r2SCAN gives SrB4O7 (C2, no. 5) a ρ of 3.98 g/cm³, an energy relative to the most stable decomposition products of 9 meV per atom and an E_coh of 6.68 eV/atom. In experiments on SrB4O7 (orthorhombic, Pmn21), the density is 4.01 g/cm³ (single crystal). r2SCAN predicts that Nb4O5 (Cmmm, no. 65) has a bulk modulus B of 229 GPa. PBE gives Li2UN2 (I41/amd) a total magnetic moment per atom of 0.40 μB per atom. r2SCAN gives BiLaBa2O6 (Fm-3m, no. 225) a total magnetic moment per atom of 0.00 μB per atom. r2SCAN gives LiO3 (Cmcm, no. 63) a largest atomic magnetic moment of 0.28 μB, a μ_0M_s of 0.00 T and an energy of the lowest non-ferromagnetic order relative to the ferromagnetic state of -19 meV per magnetic atom. r2SCAN+rVV10 predicts that CmAsTe (I4/mmm, no. 139) has a bulk modulus B of 68 GPa. HSE06 predicts that Pb4AgCs3 (Pmmn, no. 59) has a computed electronic band gap of 0.84 eV. r2SCAN predicts that K2CuCd2O2(CO3)2 (Cmce) has a heat of formation of -1.49 eV/atom. PBE predicts that LuTlS2 (R-3m, no. 166) has a total magnetic moment per atom of 0.00 μB per atom. r2SCAN+rVV10 predicts that Bi2MgSrCs2 (Pmc2_1, no. 26) has a heat of formation of -0.74 eV/atom. r2SCAN gives Ta2MgSr3O9 (P-3m1, no. 164) a shear modulus G of 95 GPa and an E-modulus of 236 GPa. PBE+U predicts that Ba2BiCoO6 (I4/mmm) has a ρ of 7.23 g/cm³.